{"formula": "Ru(10-10) with 1.1 F per nm² on its terrace", "case": "etch step *RuO2 + *F → RuO2F(g) (the Ru is an adatom, and takes F from the terrace), 0.92 nm² cell", "xc": "r²SCAN+rVV10", "remark": "its electronic state is in doubt; r2SCAN+rVV10's magnetism here may be an artefact", "interatomic Ru-F distance in the activated complex (bond made by the reaction) [Å]": 1.94, "Ru-F separation at the saddle point (bond broken in the reaction) [Å]": 5.09, "lower bound on the imaginary frequency of the first-order saddle point [cm-1]": 83}